Simulation summary

Yb2MnFeO6 (P21/c) was studied in a test of r²SCAN's magnetic order (no splitting calculated) (remark: not an altermagnet), where its mean altermagnetic splitting in HSE06 equals 0.000 eV.
orthorhombic manganese sulfate (Cmcm, No. 63) was studied in a study of an altermagnet's splitting in HSE06 (with r²SCAN+U's k-mesh correction) (remark: from a coarse k-mesh), where its mean altermagnetic splitting in HSE06 equals 0.012 eV.
MoBr2F2 (Cmce) was studied in HSE06, where its mean altermagnetic splitting in HSE06 equals 0.109 eV.
K2CuMn2(SH)S3 (Cm) was studied in a study of an altermagnet's splitting in HSE06 (with r²SCAN's k-mesh correction) (remark: from a coarse k-mesh), where its mean altermagnetic splitting in HSE06 equals 0.097 eV.
Within HSE06, Y2Mn2Cm2O5Te2F2 (C2) is found to have a mean altermagnetic splitting in HSE06 of 0.087 eV.
Within a study of an altermagnet's splitting in HSE06 (with r²SCAN's k-mesh correction), orthorhombic Cu2Mn3Se4 (Pna21, No. 33) (remark: from a coarse k-mesh) is found to have a mean altermagnetic splitting in HSE06 of 0.017 eV.
Within HSE06, BiNiO2F (Cm) is found to have a mean altermagnetic splitting in HSE06 of 0.072 eV.
Within HSE06, orthorhombic MnTiO2(OH)2 (Fdd2, No. 43) is found to have a mean altermagnetic splitting in HSE06 of 0.031 eV.
Within a test of r²SCAN+U's magnetic order (no splitting calculated), orthorhombic DyV8O12 (Imm2, No. 44) is found to have a mean altermagnetic splitting in HSE06 of 0.000 eV.
Within HSE06, tetragonal cobalt(II) oxide (P42/mmc, No. 131) is found to have a mean altermagnetic splitting in HSE06 of 0.373 eV.
Within HSE06, α-bismuth ferrite is found to have a mean altermagnetic splitting in HSE06 of 0.056 eV.
monoclinic Rb3Cr2Se4 (C2/c, No. 15) was studied in a test of r²SCAN+rVV10's magnetic order (no splitting calculated) (remark: not an altermagnet), where its mean altermagnetic splitting in HSE06 equals 0.000 eV.
Within HSE06, rhombohedral copper(III) fluoride (R-3c, No. 167) is found to have a mean altermagnetic splitting in HSE06 of 0.030 eV.
Within a test of r²SCAN+U's magnetic order (no splitting calculated), orthorhombic SrV2O5 (Cccm, No. 66) (remark: not an altermagnet) is found to have a mean altermagnetic splitting in HSE06 of 0.000 eV.
Within HSE06, tetragonal GaAlV4O8 (I-4m2, No. 119) is found to have a mean altermagnetic splitting in HSE06 of 0.111 eV.
tetragonal AlReO4 (I41md, No. 109) was studied in a test of r²SCAN's magnetic order (no splitting calculated) (remark: not an altermagnet), where its mean altermagnetic splitting in HSE06 equals 0.000 eV.